DFT results

Crystal & Case & Functional & Remark & Result \\
\hline
low-density a-InGaZnO$_4$ model with ρ = 4.75 g·cm⁻³ & Ga atom (bonded to 4 O at 1.84 to 1.86 Å), defect-free, melt-quenched sample 1 & HSE06 on r2SCAN geometries & such values missed their lab check; a learned potential made the glass & nuclear quadrupole coupling constant C_Q of ⁷¹Ga 17.6 MHz \\
bare RuAl(110) & C atom (in C8H12Pt; bonded to H, 2 C and Pt) of reacted Pt(MeCp)Me3 (split into C8H12Pt (on Al and Ru), CH3 (on Al and Ru) and H (on Ru)), coverage 1.00 per nm² & PBEsol ΔSCF on r2SCAN+rVV10 geometries & its lab check passed, but had no case like this; other products may be lower & E$_B$(C 1s) (E$_F$ = 0, calibrated to one experimental line) 284.10 eV \\